Simulation summary

Crystal, Space group, Case, Theory, Result, experimental value
ordered K0.5Na0.5TaO3, Amm2, -1.5% biaxial strain in the (100) plane, HSE06@PBE, calculated smallest valence-to-conduction band gap at the same k-point 4.240 eV, -
Zn5Se4Te, R3m, -, PBEsol, calculated smallest valence-to-conduction band gap at the same k-point 0.422 eV, -
wurtzite GaAs, P63mc, +1.5% biaxial strain in the (11-20) plane, HSE06, "calculated smallest valence-to-conduction band gap at the same k-point 1.024 eV; orientationally averaged effective hole mass (harmonic average) 0.144 m₀; total energy per atom referenced to zero strain 4.856 meV/atom; average in-plane normal stress (+ tensile, − compressive) 2.321 GPa", "unstrained GaAs (zincblende, F-43m): band gap = 1.43 eV, hole mass = 0.48 m_e (298 K)"
Mg2ZnBN3, P6_3/mmc, -, HSE06, calculated smallest valence-to-conduction band gap at the same k-point 2.091 eV, -
ordered Hg0.375Mg0.625S0.875Se0.125, P3m1, "+2% biaxial strain in the (0001) plane, other dimensions held", PBE0@PBE, calculated smallest valence-to-conduction band gap at the same k-point 2.128 eV, -
Pb4Sn3Se2Te5, R3m, -0.75% biaxial strain in the (0001) plane, r2SCAN, calculated smallest valence-to-conduction band gap at the same k-point 0.578 eV, -
CsMgIrCl6, P312, -, HSEsol, calculated smallest valence-to-conduction band gap at the same k-point 3.890 eV, -
Bi2Si3O9, P63/m, -1.2% uniaxial strain along [1-100], M11, calculated smallest valence-to-conduction band gap at the same k-point 10.58 eV, -